compound; symmetry; system; theory; remark; result
orthorhombic ordered Hf0.5Zr0.5O2; Cmmm; Zr-site P; HSE06; this method missed its lab check; "most positive stable charge state 1 e; lowest stable defect charge state -1 e"
O at the coincidence-site interface formed by Ir(111) and wurtzite-type AlN(000-1) with N termination; -; areal solute density 1/0.77 nm⁻², commensurate 4:3 surface cells, θ = 30°, ε(AlN) = 1%, 1%; PBEsol; "not checked against measurements; an idealized interface, with no sites tried inside the AlN; a lower, rearranged form isn't counted"; solute segregation energy to the lowest-energy site from a substitutional site in bulk Ir (negative if bound) -2.21 eV
ion-pair production in the gas phase (e + GeH3(NH2) → GeH2(NH2)⁺ + H⁻ + e); -; -; r2SCAN-D4//ωB97X-D3(BJ); not checked against measurements; E_th (thermochemical, 0 K) 9.57 eV
otherwise clean Si(001)-(2×1) surface; -; reaction Cl* + H* → HCl(g) (recombinative desorption) at neighbouring atoms of two dimers in one row (Ge-Cl and Ge-H), 2.36 nm² surface cell; r2SCAN+rVV10; "this method missed its lab check on barriers; a state with two lone dangling bonds may have a lower, spin-polarized form"; "forward activation energy 1.44 eV; reverse barrier from the adsorbed products 0.00 eV; energetic span of the reaction path, desorption included (largest rise from any state to a later one) 1.86 eV"
diamond cubic Si; Fd-3m; B on Si's site next to interstitial Fe, charge +1, spin 2, about Cs symmetry, nucleus: Fe with 1 B at 2.17 Å and 9 Si at 2.44 to 2.87 Å, part of the defect and with the most spin; HSE06; -; "atomic spin population (Voronoi partitioning) 3.141 electrons; s contribution to the site's PAW-sphere spin magnetisation 0.017 electrons; spin-up minus spin-down p occupation in the atom's PAW sphere 0.019 electrons; N_d↑ − N_d↓ in the atom's PAW sphere 3.081 electrons"
Si4O5N2 in the amorphous state; -; reaction Si-O + H2O → Si-OH + H-O of one molecule with one Si-O bond, one bond selected for low E_TS, r = 1.65 Å, θ(Si–O–Si) = 91°, nearest neighbors of attacked Si: 2 O and 2 N, of leaving O: 2 Si; r2SCAN+rVV10; "a learned potential made the glass; the highest of 2 saddles"; zero-point correction to E_TS, with the free gas and the empty glass as reference 0.04 eV
clean (100) surface of ZrN; -; "surface N atom (bonded to 6 Zr; 2.3 Å below the surface's top heavy atom; one of 13 alike)"; r2SCAN+rVV10; -; "min. N-Zr bond distance 2.17 angstrom; longest N-Zr bond distance 2.32 angstrom"
hexagonal tantalum disilicide; P6222; Pt diffusion via vacancies, on the Si sublattice, in a pair with one Si vacancy; r2SCAN; "not checked against measurements; activation energies built on it missed their lab check"; "migration energy along [001] 0.95 eV; E_m (3D), upper bound 1.01 eV; highest transition-state energy among the impurity hops, referenced to the ground-state impurity–vacancy complex 0.95 eV"